[PBEsol ΔSCF on r2SCAN+rVV10 geometries] dehydrated a-SiO2 (strained, exposed Si sites, 1.4 free OH nm⁻²), C atom (in CHO2; bonded to H and 2 O) of reacted HCOOH (split into CHO2 (on Si) and H (on O)), coverage 0.69 per nm² (remark: its lab check passed, but had no case like this; one small patch, and a learned potential made the glass; the surface is metastable, as it has a lower form; other products may be lower; less sure, as electrons probably drifted into a level that the hole pulls down): core-level C 1s binding energy (from the vacuum level of the adsorbate-free surface, calibrated to one measured line) = 295.33 eV